Simulation summary

[LAK] tetragonal Ba2 Ce1 Mo1 O6 (P4/mmm): magnetic moment = 0.20 μB/atom